Calculated properties

crystal  symmetry  method  remark  magnetization M [μ_B/atom]
CdSO4  I-42m  r2SCAN meta-GGA  -  0.0
LaAlSi  I41md  r2SCAN meta-GGA  -  0.0
scheelite-type KTcO4  -  r2SCAN meta-GGA  -  0.0
KNa3HgO3  P4/nmm  r2SCAN meta-GGA  -  0.0
Heusler ScNi2Al  -  r2SCAN meta-GGA  -  0.0
HfNbSe  P4/nmm  r²SCAN+rVV10  -  0.0
Tl7Sm6SnSe14  R-3  r²SCAN+rVV10  4f moments left out  0.0
Zn4Te3Se  P-43m  r²SCAN+D4  -  0.0